formula  symmetry  system  method  remark  result  experiment
YRh3Si2  P6/mmm  r2SCAN structure  PBEsol + Boltzmann transport with a constant relaxation time  the same calculation in r2SCAN missed its lab check on Hall coefficients for a constant mean free path; so anisotropic that a polycrystal's value can lie far from the mean  ordinary RH (B ∥ a, B → 0, 295 K) 0.677 ×10⁻¹⁰ m³/C; weak-field ordinary Hall constant at 295 K for a c-axis field (positive if hole-like) -6.64 ×10⁻¹⁰ m³/C; ordinary RH at 295 K (low-field limit, directional average, negative if electron-like) -1.76 ×10⁻¹⁰ m³/C  -
InGaZnO4 in a low-density amorphous state at 5.24 g/cm³  -  O atom (neighbours Ga at 1.84 Å (which has 4 O), Ga at 1.84 Å (4 O), In at 2.50 Å (5 O); 2.35 Å from the defect) at interstitial H (charge -1; as H on metal; nearest metals In at 1.8 Å, In at 1.9 Å, Zn at 2.6 Å, Ga at 2.8 Å and In at 3.4 Å)  r²SCAN ΔSCF  not checked against measurements; a learned potential made the glass; usually not the lowest form at this charge; includes a lasting rearrangement of the glass; without the cell's charged background, about 0.2 eV higher per unit of positive charge  oxygen 1s core-level binding energy minus its mean value in the film without defects -0.15 eV  -
low-quartz SiO2(0001), initially bare with surface Si-O-Si linkages, after 0.7 O per square nanometer are each substituted with 2 Cl  -  reaction O(surface) + 2 HCl(g) → 2 Cl(surface) + H2O(g), 1.44 nm² cell  HSE06//r²SCAN+rVV10  not checked against measurements  mean energy of reaction for building up this coverage from zero 0.51 eV  -
interstitial Cl in the subsurface of Al-terminated θ-CuAl2(001)  -  1.4 Cl atoms/nm², most stable site 2.15 to 4.3 Å deep  RPBE on rescaled rev-vdW-DF2 geometries  the same calculation in rev-vdW-DF2 missed its lab check on pure metals; metastable, as a structure with a displaced host atom lies lower  energy of absorption per Cl atom from HCl gas, releasing ½ H2 gas (negative for exothermic uptake) 2.73 eV; energy relative to adsorbed Cl 4.02 eV  -
Pt(111) (clean surface)  -  reaction Ru(C6H6)(chd) → C12H13Ru* + H* (by C-H scission; Ru(C6H6)(chd) = (benzene)(1,3-cyclohexadiene)ruthenium), 1.07 nm² cell  RPBE//r²SCAN+rVV10  r2SCAN+rVV10 missed its lab check on barriers; a lower, reacted state exists; its electronic state is in doubt; the saddle may be that of another motion  reaction barrier from the adsorbed state 0.92 eV  -
LuAu2  I4/mmm  -  RPBE  -  cell parameter a 3.724 Å; unit-cell parameter c 9.070 Å  a = 3.623, c = 8.875 Å (MoSi2 type)
a free film of polar orthorhombic (Pmn21) HfO2  -  bare, from bulk and surface energies alone  LDA on r²SCAN+rVV10 geometries  the same calculation in r2SCAN+rVV10 missed its lab check; rough under about 2 nm  thickness below which it is more stable than the monoclinic (P21/c) phase (at that phase's density) 0.67 nm  -
reaction [Ni(H2O)6]²⁺ + C5H7O2⁻ ⇌ [Ni(C5H7O2)(H2O)4]⁺ + 2 H2O in aqueous solution  -  ligand, in any protonation state: acetylacetonate  r²SCAN-D4/SMD//B3LYP-D4 with no outer waters  the same calculation in ωB97M-V/SMD missed its lab check; the method's mean absolute error on like measurements is 8.8 log units  log10 of the stability constant at 25 °C 17.2  -
HfCp(NMe2)3 adsorbed on Si(100)-(2×1), with one OH and one H on each dimer, and every OH on the same side of the row  -  coverage 0.85 per nm², intact  RPBE-D3//r²SCAN+rVV10  not checked against measurements  ΔE_ads (negative means binding) -0.89 eV  -
IrAl  Pm-3m  free-standing (110) slab, 0.64 nm thick,, 3 atomic layers, with 7.9 H atoms/nm² adsorbed in an ordered layer on the top face, 300 K, current along [1-10]  PBEsol + non-self-consistent spin-orbit coupling on rescaled r²SCAN geometries  not checked against measurements  conductance per unit width in the ballistic limit (Fermi energy shifted by -0.2 eV) 5.06 G₀/nm; conductance per unit width in the ballistic limit (Fermi energy shifted by -0.1 eV) 4.70 G₀/nm; conductance per unit width in the ballistic limit (Fermi energy shifted by +0.1 eV) 3.63 G₀/nm; conductance per unit width in the ballistic limit (Fermi energy shifted by +0.2 eV) 3.39 G₀/nm  -
germanium (100) surface in the 2×1 reconstruction with one hydrogen atom at each end of every dimer  -  etch step (*Ge)2(*GeH)GeF + HF(g) + HF(g) → (*Ge)2GeF2 + *GeH2 + HF(g) (HF breaking the Ge-Ge dimer bond, with a second HF as the proton's relay), 1.28 nm² cell  r²SCAN+rVV10  this method missed its lab check on barriers; a higher saddle may lie on the way  activation energy Ea with respect to the adsorbed reactant state 1.59 eV; ETS (relative to separated reactants) 0.61 eV; reverse activation energy relative to the adsorbed products 1.75 eV  -
O at the Σ9 (111)/(-1-15)[1-10] asymmetric tilt grain boundary in fcc Cu  -  interstitial, 3.01 solute atoms per nm²  r²SCAN + Landauer transport  this method missed its lab check on pure metals' clean boundaries; a lower structure may exist; may not be converged  solute-induced increase in specific grain boundary resistance 0.363 fΩ m²; AR 0.505 fΩ m²; electron reflection coefficient R (mean), (111) side incidence 35.8 %; electron reflection coefficient R (mean), (-1-15) side incidence 36.6 %; G/A (Landauer) 0.7161 ×10¹⁵ S/m²  -
wurtzite aluminum nitride  -  vacancy–boron defect pair (V(Al)–B(Al)), charge 0, spin 3/2, about C1 symmetry, nucleus: B with 4 N at 1.59 to 1.67 Å, part of the defect, 1.59 Å from the atom with the most spin  r²SCAN on HSE06 geometries  -  e²qQ/h for ¹¹B -0.37 MHz; net spin within the atom's Voronoi cell -0.015 electrons  -
Pca2₁ Hf0.5Zr0.5O2  -  (001) film at +3% biaxial strain, one quasi-random Hf16Zr16O64 cell, uniform polarization reversal with the polar and spacer layers swapping roles  PBEsol  the same calculation in r2SCAN+rVV10 missed its lab check; real films switch at far lower fields  ideal coercive field from the steepest point of the switching energy profile, forward 31.3 MV/cm; intrinsic coercive field from max. dE/dP along the path, backward switching 33.7 MV/cm  -
HfO2 in the monoclinic P21/c phase with cation-site fractions of 6.25% Y and 6.25% Gd and a compensating O-site vacancy fraction of 3.12%  -  stress-free, one quasi-random Hf28Y2Gd2O62 cell  r²SCAN+rVV10  -  CN_eff(O) 3.4; mean interatomic distance from O to its bonded neighbors 2.134 Å  -
the gas-phase reaction CF2CO → CF2 + CO  -  -  a collision-limit estimate on ωB97M-V//PBE0-D3(BJ) with Lindemann falloff  not checked against measurements  log10 of the upper-bound first-order rate constant (s⁻¹) at 300 °C under 100 Pa of N2 6.9  -